Within BEEF-vdW, SnFe$_3$Ge$_2$ [P6/mmm] (ε_[11$\bar{2}$0] = -1%, uniaxial) is found to have a magnetic moment of 0.83 μ_B/atom.